| compound | space group | functional | remark | result |
|---|---|---|---|---|
| Ba2CeThP4 | P2/m | r2SCAN with spin–orbit coupling | - | SOC-induced valence-band spin splitting 0.00 meV; linear-in-k valence-band spin-splitting parameter 0.00 eV Å; spin splitting Δ_CB 0.00 meV; spin-splitting coefficient α_CB 0.00 eV Å |
| C14H34B18CoOS4 | P1 | r2SCAN+rVV10 | - | elastic tensor component C45 1.2 GPa; elastic tensor component C46 -0.6 GPa; elastic tensor component C56 0.3 GPa |
| Tl2MnUCl8 | P2/m | r2SCAN+U+rVV10 | - | saturation magnetization 0.23 T |
| LiTlMoCl6 | C2 | r2SCAN+U+rVV10 | - | Mo magnetic moment 1.46 μB |
| Sr3Fe2O8 | R-3m | r2SCAN+U | - | principal component of the electric field gradient at the iron site -11.6 ×10²¹ V/m²; quadrupole asymmetry parameter for iron 0.00 |
| KTeF5 | Pbcm | DFT-r2SCAN | - | formation energy per atom -2.58 eV per atom |
| BaSr3Ca2 | Cmcm | DFT-r2SCAN | - | Ca magnetic moment 0.08 μB |
| Ca2Mg2Zn | R-3m | DFT-r2SCAN | - | average QTAIM atomic volume of Ca 17.5 Å³; average QTAIM atomic volume of Mg 28.8 Å³; average QTAIM atomic volume of Zn 42.0 Å³ |
| SrMoO3 | C2/m | r2SCAN+U | - | conduction-band effective mass along a 0.41 m_e; out-of-plane (⊥ ab) electron effective mass m* 4.7 m_e; electron effective mass m_e* along the b direction 30 m_e |
| Ti3Ni2Ga4 | C2/m | DFT-r2SCAN | metallic, and in good metals electrons carry most of the heat | ratio of bulk to shear moduli (K/G) 1.73; compressional wave velocity 5.95 km/s; S-wave velocity V_S 3.40 km/s; v_m 3.78 km/s; Θ_D 463 K; lower limit of lattice thermal conductivity 1.2 W m⁻¹ K⁻¹ |
| LiGaRh4O8 | F-43m | DFT-r2SCAN | - | incompressibility 174 GPa |
| In3Ga4 | I4/mmm | DFT-r2SCAN | - | volume-normalised absorption cross-section of a small spherical particle in water over 400–700 nm 2.5 μm²/μm³; volume-normalised absorption cross-section of a small spherical particle in water over 700–1350 nm 0.75 μm²/μm³ |